Calculated properties

Crystal  Case  Method  Remark  Quadrupole coupling C_Q of ¹⁷O [MHz]  Field-gradient asymmetry η
amorphous Ga-Zn oxide (Ga:Zn = 5:1)  O atom (bonded to 3 Ga and 1 Zn; to 2 Ga and 1 Zn without the defect; 2.42 Å from the defect) at an O vacancy holding one H (charge -1; as H on metal; the missing O was bonded to 2 Ga and 1 Zn; nearest metals Ga at 1.6 Å, Ga at 1.6 Å, Zn at 2.3 Å, Ga at 2.9 Å and Ga at 3.1 Å)  r²SCAN  such values missed their lab check; a learned potential made the glass; metals trap two of the electrons  3.74  0.54